We ran r2SCAN meta-GGA on interstitial H in amorphous InGaZnO4 (cooled at 270 K/ps) (charge +1, as a hydroxyl whose O is bonded to In at 2.15 Å, Zn at 2.30 Å, In at 2.42 Å, with the next O 2.05 Å from H) (remark: a learned potential made the glass; this method's wavenumbers just missed their lab check) and found that its harmonic O-H stretching frequency is 3606 cm⁻¹, its d_O-H is 0.973 angstrom and its Bader charge of the hydrogen atom is 0.60 e.